Computed values

| Compound | Functional | Remark | Result |
|---|---|---|---|
| R-3m Tl2O(0001) on P42/mnm TiO2(100) | r2SCAN+rVV10 with HSE06 band edges | - | band offset VBM(film) − VBM(substrate) 2.60 eV; band offset CBM(film) − CBM(substrate) 0.188 eV |
| CaI2 on InSe | r2SCAN+rVV10 with HSE06 band edges | this method failed a lab check: barrier for holes | band offset VBM(bottom layer) − VBM(top layer) 0.610 eV |